According to rev-vdW-DF2, CHCHCCHC(ads) → CCHCCHC(ads) + H(ads) on the Ni(111) surface (remark: this method missed its lab check) has a transition-state energy relative to the adsorbed reactant of 0.75 eV.

According to rev-vdW-DF2, the fragmentation of adsorbed CH3NH2 into CH3 and NH2 adspecies on Si-terminated CoSi2(111) (remark: this method missed its lab check) has a transition-state energy relative to the adsorbed reactant of 1.93 eV and an ETS − E(gas-phase reactant) of 0.77 eV.

At the optB88-vdW//rev-vdW-DF2 level, the reaction Al(CH3CH(CH2)CH3)2(acac)* → Al(CH3CH(CH2)CH3)(acac)* + CH3CH(CH2)CH3* on Al-terminated RuAl(100) (acac: acetylacetonate) (remark: the same calculation in rev-vdW-DF2 missed its lab check) shows a transition-state energy relative to the adsorbed reactant of 0.82 eV and an ETS − E(gas-phase reactant) of -2.31 eV.

At the rev-vdW-DF2 level, the reaction CN* → C* + N* on Mo/N-terminated β-Mo2N(001) (remark: this method missed its lab check; a lower path, on which other bonds change too, may exist) shows a transition-state energy relative to the adsorbed reactant of 1.95 eV.

At the r2SCAN+rVV10//rev-vdW-DF2 level, the reaction cyclo[C(CH2CH3)(SiI2)CHCHCHCH]* → cyclo[C(CH2CH3)(SiI)CHCHCHCH]* + I* on Si-terminated NiSi2(111) (remark: the same calculation in rev-vdW-DF2 missed its lab check) shows a transition-state energy relative to the adsorbed reactant of 0.47 eV.

At the r2SCAN+rVV10//rev-vdW-DF2 level, the dissociation step *CNH2 → *NH2 + *C on the (321) facet of Mo (remark: the same calculation in rev-vdW-DF2 missed its lab check) shows a transition-state energy relative to the adsorbed reactant of 0.90 eV.

At the RPBE//rev-vdW-DF2 level, the reaction Ta(CH3O)3(NH)* → Ta(CH3OH)(CH3O)2N* on N-terminated ε-TaN(10-11) shows a transition-state energy relative to the adsorbed reactant of 1.15 eV.

According to RPBE//rev-vdW-DF2, CCHCHCCCO(a) → CCHCHCC(a) + CO(a) on the rhodium (211) surface has a transition-state energy relative to the adsorbed reactant of 0.05 eV.

At the RPBE//rev-vdW-DF2 level, CH3NC(CH2)NCH3 dissociation into CH3NCCH2 and CH3N on the Si-terminated (011) surface of IrSi (lattice axes b < a < c) shows a transition-state energy relative to the adsorbed reactant of 1.15 eV.

At the rev-vdW-DF2 level, the reaction cyclo[C(CHC)CHCHCHCHCH]* → cyclo[C(CC)CHCHCHCHCH]* + H* on Ru(10-15) (remark: this method missed its lab check) shows a transition-state energy relative to the adsorbed reactant of 0.81 eV.

At the r2SCAN+rVV10//rev-vdW-DF2 level, C2H4* dissociation to CH2CH* + H* on the (110) face of the γ phase of TiAl, Al-terminated (remark: the same calculation in rev-vdW-DF2 missed its lab check; the slab's lower magnetic state isn't used) shows a transition-state energy relative to the adsorbed reactant of 0.39 eV and an ETS − E(gas-phase reactant) of -0.03 eV.

At the optB88-vdW//rev-vdW-DF2 level, the reaction N2* → 2 N* on Si-terminated hexagonal MoSi2(10-11) (remark: the same calculation in rev-vdW-DF2 missed its lab check; the surface itself rearranges) shows a transition-state energy relative to the adsorbed reactant of 0.64 eV.

According to RPBE//rev-vdW-DF2, CH3NHC(ads) → CH3NC(ads) + H(ads) on the Ir(111) surface has a transition-state energy relative to the adsorbed reactant of 1.46 eV.

At the RPBE//rev-vdW-DF2 level, the reaction BH2OC(CH3)(CHC(CH3)(O))* → acac* + BH2* on Co(0001) (acac: acetylacetonate) (remark: the reactant is unbound in this method, so this means little) shows a transition-state energy relative to the adsorbed reactant of 0.76 eV.

According to optB88-vdW//rev-vdW-DF2, the reaction cyclo[CCHCHCHCH]* → cyclo[CCCHCHCH]* + H* on Si-terminated Mo3Si(110) (remark: the same calculation in rev-vdW-DF2 missed its lab check) has a transition-state energy relative to the adsorbed reactant of 1.08 eV.

According to rev-vdW-DF2, the reaction cyclo[CH(CH3)CH2CH2CH2CH2]* → cyclo[C(CH3)CH2CH2CH2CH2]* + H* on Pt(111) (remark: this method missed its lab check) has a transition-state energy relative to the adsorbed reactant of 0.79 eV and an ETS − E(gas-phase reactant) of 0.01 eV.